crystal  symmetry  case  method  distance from Fe to its nearest atom (in the bulk, charge -1) [Å]  Löwdin charge of Fe (in the bulk, charge -1) [e]  Hirshfeld moment of Fe (in the bulk, charge -1) [μB]
Si (elemental silicon)  Fd-3m  substitutional Fe on the Si site at the 90° Shockley partial dislocation, Burgers vector 1/6⟨112⟩, line along ⟨110⟩, glide plane (111), core structure: glide set, with the double-period reconstruction, one defect per 15.4 Å of line  r2SCAN  2.37  0.96  3.45